Pd migration by the vacancy mechanism in Ni2Al3 (P-3m1) (on Al's site, paired with a vacancy of Al) was studied in r2SCAN, where its Q_B(Pd, TS) from Bader charge analysis equals -0.81 e, its local magnetic moment on Pd in the transition state equals 0 μ_B, its relaxation volume ΔV_rel at the transition state equals -1.4 Å³, its nearest palladium-nickel distance at the transition state equals 2.45 angstrom and its nearest palladium-aluminum distance at the transition state equals 2.56 angstrom.
A surface Pd atom (bonded to 9 Pd, and to 2 C of the adsorbate; 0.1 Å above the adsorbate-free surface's top heavy atom; one of 2 alike) beside reacted MgCp2 (split into C5H5Mg (on Pd) and C5H5 (on Pd)) on bare Pd(111) (coverage 0.95 per nm²) was studied in r2SCAN on r2SCAN+rVV10 geometries (remark: other products may be lower), where its ground-state q_Bader(Pd) equals 0.08 e and its Pd Bader charge (core-hole state, incl. hole charge) equals 0.24 e.
A palladium atom occupying a tantalum lattice site in hexagonal tantalum(III) nitride (TaN) (P-6m2) was studied in r2SCAN, where its partial charge on palladium from Bader analysis equals 0.00 e, its Pd magnetic moment equals 0 μ_B, its V_rel equals 0.9 Å³, its minimum Pd-N distance equals 2.32 angstrom and its minimum Pd-Ta distance equals 2.73 angstrom.
palladium in place of an tantalum atom in amorphous Ta50C25N25 (mean over sites) was studied in r2SCAN (remark: a learned potential made the glass), where its atoms-in-molecules (AIM) charge on Pd equals -0.28 e, its V_B(Pd) equals 17.0 Å³, its μ(Pd) equals 0 μ_B and its minimum interatomic distance to Pd equals 2.15 angstrom.